cubic diamond (C), Mo on a lattice site, charge -1, spin 1/2, about D2d symmetry, nucleus: C with 4 C at 1.53 to 1.55 Å, 4.38 Å from the atom with the most spin, mean of 4 alike | r2SCAN on HSE06 geometries (remark: in a test radical the isotropic part was over 25% off the all-electron value) | ¹³C Fermi contact term a 2.95 MHz | dipolar ¹³C hyperfine coupling constant T (A∥ = a_iso + 2T) 0.26 MHz
BaTiO₃ (perovskite, 8 f.u. cell, 1 Sc in place of Ti, 1 F in place of O), most favorable arrangement found, cell and ions relaxed, space group Cm (No. 8), referred to pseudo-cubic axes a ≤ b ≤ c | PBEsol on r2SCAN+rVV10 geometries (remark: not checked against measurements) | average BEC of Sc along a 5.42 e | average Sc Born charge Z* parallel to b 5.42 e | mean Sc Born charge Z* parallel to the c axis 4.04 e | average BEC of O along a -3.01 e | average O Born charge Z* parallel to b -3.01 e | mean O Born charge Z* parallel to the c axis -2.74 e
alpha-phase Al₂O₃ with a clean exposed (1-102) plane, ordered monolayer of the phosphonic acid C10H6F17O3P (R-PO(OH)2 → RPO3H* + H*, R = 1H,1H,2H,2H-perfluorodecyl, H* on a surface anion), 2.74 molecules/nm², 2 per cell | optB88-vdW on rev-vdW-DF2 geometries (remark: this kind of calculation missed its lab check; such changes were mostly too negative; protons moved, so the layer isn't quite the equation's product) | coating-induced work function change Δφ from the vacuum level shift under flat-band conditions 0.79 eV
amorphous In-Ga-Zn oxide (In:Ga:Zn = 1:3:6), O atom (bonded to 2 Ga and 1 Zn; 2.81 Å from the defect) at an O vacancy holding two H (charge 0; as two H on metals; the missing O was bonded to 2 Ga and 1 Zn; nearest metals Ga at 1.8 Å, Ga at 1.9 Å, Zn at 2.5 Å, Ga at 2.6 Å and Zn at 3.2 Å) | DFT (r2SCAN) (remark: not checked against measurements; a learned potential made the glass; with the core hole its sign may differ) | O 1s binding energy shift in the initial-state approximation, relative to the O mean in the pristine film 0.00 eV | O 1s binding energy shift without final-state effects, relative to the same atom in the absence of the defect 0.07 eV
amorphous oxide with a metal composition of In:Ga:Zn = 3:2:1, In atom (with a share of the trapped electrons; neighbours O at 2.15, 2.17, 2.29 and 2.44 Å; nearest metal Zn at 2.75 Å; 3.81 Å from the defect) at interstitial H (charge -1; as a hydroxyl; nearest metals Zn at 2.4 Å, Ga at 2.4 Å, Ga at 2.5 Å, Ga at 2.7 Å and In at 2.9 Å) | HSE06 on r2SCAN geometries (remark: such values missed their lab check, which had only other elements; a learned potential made the glass; metals trap two of the electrons, and in HSE06 such forms are almost never as stable as charge +1; includes a lasting rearrangement of the glass) | ¹¹⁵In quadrupole coupling C_Q (eQV_zz/h) -252 MHz | asymmetry parameter η of the electric field gradient tensor 0.12
monoclinic HfO2 [P21/c], W on Hf's site next to a vacancy of Hf, net spin 0 μB at charge -2 and 1 μB at charge -3 | DFT (r2SCAN) (remark: such values missed their lab check) | ΔE_rel at q = -2, initial geometry q = -3 0.90 eV | Huang–Rhys S of the final charge state -2 after a vertical transition at the geometry of charge state -3 19 | effective harmonic phonon energy of the q = -2 potential energy curve in the -2/-3 configuration coordinate diagram 40 meV | ΔE_rel at q = -3, initial geometry q = -2 0.87 eV | Huang–Rhys S of the final charge state -3 after a vertical transition at the geometry of charge state -2 18 | effective harmonic phonon energy of the q = -3 potential energy curve in the -2/-3 configuration coordinate diagram 39 meV
H₂F₃⁻-induced splitting of Si(CH₂SiH₃)(OH)₂-NHSiH₃ (SiCN model cluster) at its Si–N bond under aqueous conditions, 1 M etchant, 3 more waters treated explicitly, associative channel | B3LYP-D4/C-PCM (remark: this method missed its lab check; ωB97M-V's Si-N barriers are far below those from measured etch rates) | ΔG at 25 °C from the lower to the upper of the two points defining the ωB97M-V barrier 58.4 kJ/mol
wurtzite AlN [P6₃mc, No. 186], pair made of a Sc atom occupying an Al lattice site and an O atom occupying a N lattice site, charge 0, spin 1/2, about C1 symmetry, nucleus: Sc with 3 N at 2.02 to 2.13 Å and 1 O at 2.14 Å, part of the defect and with the most spin | r2SCAN on HSE06 geometries (remark: not checked against measurements) | scandium-45 quadrupole coupling constant (QCC) 21.9 MHz
zinc-blende GaAs, pair made of an O atom occupying an As lattice site and a N atom occupying an As lattice site, charge +1, Cs symmetry, atom: the defect's N, with 4 Ga as neighbours | DFT (r2SCAN) | on-site force constant along the stiffest axis (all other atoms fixed) 13.2 eV/Å² | self-force constant along the middle principal axis with the rest of the lattice frozen 9.24 eV/Å² | smallest eigenvalue of the on-site force-constant matrix with all other atoms held fixed 8.04 eV/Å²
decomposition step of surface-bound cyclic C(CH₂CH₃)CH₂CH₂CH₂CH₂ to cyclic C(CH₂CH₃)CH₂CH₂CH₂CH plus adsorbed H on Ir(100) | rev-vdW-DF2 | C-H separation at the saddle point for the dissociating bond 1.46 Å | magnitude of the imaginary frequency at the transition state in the rigid-slab approximation 809 1/cm | net adsorbate charge at the transition state from Bader analysis 0.02 e | ZPE difference between transition state and initial state -0.08 eV
gaseous Co(CO)(NO)(PMe3), name: carbonyl(nitrosyl)(trimethylphosphine)cobalt | binary-encounter-Bethe (BEB) theory on G0W0 levels//ωB97X-D3(BJ) (remark: not checked against measurements; spin-contaminated) | Maxwellian-averaged ionization rate coefficient at an electron temperature of 2 eV 1e-15 m³/s | Maxwellian-averaged ionization rate coefficient at an electron temperature of 3 eV 6e-15 m³/s | Maxwellian-averaged ionization rate coefficient at an electron temperature of 5 eV 3.2e-14 m³/s | Maxwellian-averaged ionization rate coefficient at an electron temperature of 10 eV 1.6e-13 m³/s
α-cristobalite SiO₂(101) with a surface OCH₃ density of 4.9 nm⁻², surface O atom (bonded to C and Si, and to Al of the adsorbate; 0.9 Å below the adsorbate-free surface's top heavy atom) beside reacted AlMe2Cl (split into CH3AlCl (on O) and C2H6 (with CH3 from the slab, with no bond to the surface)), coverage 0.61 × 10¹⁴ cm⁻² | HSE06 ΔSCF on r2SCAN+rVV10 geometries (remark: its lab check passed, but had no case like this; other products may be lower) | O 1s core-level binding energy (CLBE, from the surface's pre-adsorption vacuum level, aligned to one measured peak) 538.44 eV | O 1s binding energy shift relative to the substrate peak 1.65 eV
β-Si₃N₄(0001) with 6.0 × 10^14 cm⁻² NH₂ and 6.0 × 10^14 cm⁻² NH, etch step (*N)2(*NH)Si(NH2) + HCl(g) + H2O(g) → (*N)2(*NH)SiCl + H2O(g) + NH3(g) (HCl replacing NH2, with H2O as the proton's relay), A = 1.50 nm² per surface cell | rev-vdW-DF2//r2SCAN+rVV10 (remark: r2SCAN+rVV10 missed its lab check on barriers; a higher saddle may lie on the way; the saddle covers only a later part of the step; the saddle covers only part of the step) | transition-state energy relative to the adsorbed products 1.44 eV
amorphous In-Ga-O with In:Ga = 1:2, In atom (with a share of the trapped electrons; neighbours O at 2.15, 2.23, 2.25 and 2.31 Å; nearest metal Ga at 2.74 Å; 1.59 Å from the defect) at an O vacancy (charge 0; the missing O was bonded to 1 In and 2 Ga; nearest metals In at 1.6 Å, Ga at 1.7 Å, Ga at 2.4 Å, Ga at 3.2 Å and Ga at 3.7 Å) | DFT (r2SCAN) (remark: not checked against measurements; a learned potential made the glass; with the core hole its sign may differ) | In 1s binding energy shift in the initial-state approximation, relative to the In mean in the pristine film 0.34 eV | In 1s binding energy shift without final-state effects, relative to the same atom in the absence of the defect -0.07 eV
O interstitial at the a-SiO₂/a-InGaZnO₄ interface, structural model 2, 5.1 Å into the amorphous SiO2 from interface 1, bonded to 2 Si at charge 0, Fermi level at the VBM of amorphous InGaZnO4, against O2 molecules | HISS (remark: one site in one model; the defect moves or rebonds away from this site; not checked against measurements) | E_form(q = 0) 1.04 eV
Cl in place of Si at the coincidence-lattice heterointerface of C54 TiSi₂(001) and N-terminated TiN(111), most favourable site, one solute atom every 1.38 nm², surface cells coinciding 7:19, rotation angle 4.2°, TiN strained -3.1%/-3.6%, a-shortest, c-longest axis setting | DFT (r2SCAN) (remark: an idealized interface, with no sites tried inside the TiN) | nearest Ti neighbor distance of the Cl solute 2.48 Å | nearest Si neighbor distance of the Cl solute 3.04 Å | QTAIM charge of the Cl solute -0.75 e | V_Voronoi of the Cl solute 20.3 Å^3